{"compound": "Ru₆CoNi₃", "space_group": "P4mm, #99", "system": "in the Fe₆CoNi₃ lattice", "method": "PBEsol", "magnetization M [μB per atom]": 0.1}
{"compound": "WCrSi₃C₅", "space_group": "P3m1, #156", "method": "GAM", "calculated E_g [eV]": 0.0}
{"compound": "Zr2NiAsP", "space_group": "P63/mmc", "method": "r2SCAN", "atomic volume [Å^3/atom]": 17}
{"compound": "HfSc5Ru8In2", "space_group": "P2/m", "method": "N12", "remark": "doubtful: the cell isn't fully relaxed", "calculated E_g [eV]": 0.0}
{"compound": "M'-LuTaO₄", "system": "+1.5% (010) biaxial strain, out-of-plane dimension fixed", "method": "r2SCAN", "hole effective mass (harmonic mean over directions) [m0]": 1.416, "median of the optical transition energies [eV]": 9.107, "E_strained − E_unstrained [meV/atom]": 6.719, "half-trace of the in-plane stress tensor (compression negative) [GPa]": 6.577}
{"compound": "AlInBi₄Se₈", "space_group": "P2/m, #10", "system": "uniaxial [100] strain of +1%", "method": "r2SCAN-L", "density of states N(E) averaged over approximately E_F ± 0.4 eV [states/eV per atom]": 0.373}
{"compound": "BaNa2GeSSe3", "space_group": "P1", "method": "PBEsol", "hole effective mass (harmonic mean over directions) [m0]": 1.022, "energy relative to the Cm ordering [meV/atom]": -4.192}
{"compound": "Cs₃Ag₂I", "space_group": "P4/mmm, #123", "method": "PBEsol", "bulk modulus [GPa]": 10}
{"compound": "scheelite-type KTcO₄", "system": "-0.8% equibiaxial strain in (001)", "method": "PBEsol", "E_strained − E_unstrained [meV/atom]": 0.450, "half-trace of the in-plane stress tensor (compression negative) [GPa]": -0.322}
{"compound": "HfTi₃Si₂Ge₂", "space_group": "Pm, #6", "system": "uniaxial [001] strain of +1%", "method": "PBEsol", "density of states N(E) averaged over approximately E_F ± 0.2 eV [states/eV per atom]": 0.308, "E_strained − E_unstrained [meV/atom]": 0.747, "axial stress under uniaxial loading (tensile positive) [GPa]": 1.528}
{"compound": "Al₂Ga₂N₃As", "space_group": "P3m1, #156", "method": "PBEsol", "atomic volume [Å^3/atom]": 13}
{"compound": "Zn₂Si₂As₃Sb", "space_group": "C2, #5", "method": "HSEsol", "calculated E_g [eV]": 1.3}
{"compound": "Ga₃PBi₂", "space_group": "P4/mmm, #123", "method": "r2SCAN", "ΔH_f [eV/atom]": 0.3}
{"compound": "C8H14O4", "space_group": "P1", "method": "r2SCAN0", "remark": "doubtful: the cell may not be fully relaxed", "calculated minimum direct band gap [eV]": 8.017}
{"compound": "Co₂PtPd", "space_group": "P4/mmm, #123", "system": "treated as non-magnetic", "method": "HSE06", "calculated E_g [eV]": 0.0}
{"compound": "Ba₃CaCo₂O₈", "space_group": "P3̄m1, #164", "method": "HSE06", "remark": "not the ground state", "magnetization M [μB per atom]": 0.7}